DFT results

Compound, Space group, Functional, Result
monoclinic Rb₂K₃IrO₆, C2/m, r2SCAN, largest on-site spin moment (sphere-integrated) 0.73 μB
triclinic Sr₂OsO₅(OH), P1, r2SCAN, largest on-site spin moment (sphere-integrated) 0.36 μB
tetragonal BaGd₂Mn₂O₇, P4₂/mnm, r2SCAN+U, largest on-site spin moment (sphere-integrated) 6.83 μB; splitting between spin-up and spin-down bands averaged over the top 1 eV of filled states 0.034 eV; avg. spin splitting (CBM to CBM + 1 eV) 0.052 eV; max. current spin polarization P_max 11 %; energy of the lowest competing magnetic order relative to the lowest altermagnetic order 1.5 meV per magnetic atom
rhombohedral Tl₃Sc₃PaSe₈, R-3m, r2SCAN+rVV10, largest on-site spin moment (sphere-integrated) 0.93 μB
TlTcH2Br8, C2/m, r2SCAN+rVV10, largest on-site spin moment (sphere-integrated) 1.81 μB
monoclinic Ag₃CrI₂F₆, C2/m, r2SCAN+U, largest on-site spin moment (sphere-integrated) 2.15 μB
monoclinic C₁₄H₈Mn₂N₂O₁₀, P2₁/c, r2SCAN+rVV10, largest on-site spin moment (sphere-integrated) 4.16 μB; energy of the lowest competing magnetic order relative to the lowest altermagnetic order -3.1 meV per magnetic atom
trigonal Fe₂O(CO₃)₂, P321, r2SCAN+U, largest on-site spin moment (sphere-integrated) 3.66 μB; splitting between spin-up and spin-down bands averaged over the top 1 eV of filled states 0.006 eV; avg. spin splitting (CBM to CBM + 1 eV) 0.001 eV; energy of the lowest competing magnetic order relative to the lowest altermagnetic order 0.2 meV per magnetic atom
orthorhombic CuCd(AsO₄)(OH), Pnma, r2SCAN+U, largest on-site spin moment (sphere-integrated) 0.74 μB; energy of the lowest competing magnetic order relative to the lowest altermagnetic order -1.0 meV per magnetic atom
Ir2VAl, P4/mmm, r2SCAN, largest on-site spin moment (sphere-integrated) 0.77 μB
tetragonal Fe₃RuIr₁₂, P4/mmm, r2SCAN, largest on-site spin moment (sphere-integrated) 3.26 μB
tetragonal V₈Al₇, P4₂/mnm, r2SCAN, largest on-site spin moment (sphere-integrated) 1.05 μB; energy of the lowest competing magnetic order relative to the lowest altermagnetic order -15 meV per magnetic atom